Simulation summary

* CaAu6Ge2 (P4/mmm, No. 123): DFT (r2SCAN) magnitude of the Ge quadrupole coupling constant 20.6 MHz, position of the highest-frequency peak in the germanium NQR spectrum 3.43 MHz
* Rb2KGaBr4 (P2/m): r2SCAN+rVV10 zz component of the K electric-field-gradient tensor in its principal axis system 0.59 ×10²¹ V/m², η of the EFG at K 0.38, magnitude of the K quadrupole coupling constant 0.864 MHz, position of the highest-frequency peak in the potassium NQR spectrum 0.442 MHz, zz component of the Ga electric-field-gradient tensor in its principal axis system 0.35 ×10²¹ V/m², η of the EFG at Ga 0.32
* RbTlBeBr4 (P2_1/m, No. 11): r2SCAN+rVV10 shifted to the HSE06 gap refractive index at 589 nm normal to the bc plane 1.90, refractive index along the b axis at 589 nm 1.92, refractive index n in the crystallographic c direction at λ = 589 nm 1.93
* BaSc2Ge3O10 (P2_1/m, No. 11): DFT (r2SCAN) elastic constant C46 14.1 GPa